First-principles data

Compound  System  Theory  Remark  Bader charge of the reacting Si atom at the transition state [e]  Bader charge of the reacting O atom at the transition state [e]  Bader charge of the reacting S atom at the transition state [e]  Bader charge of the reacting H atom at the transition state [e]
SiOCH model surface of methylated a-SiO2 (2.8 Si-CH3/nm², 1.4 OH/nm²)  reaction OH* + PhSH → SPh* + H2O (PhSH = benzenethiol), cell footprint 1.45 nm²  r²SCAN+rVV10  one patch of a glass that a learned potential made; the slab may have a lower form  3.27  -1.34  -0.47  0.55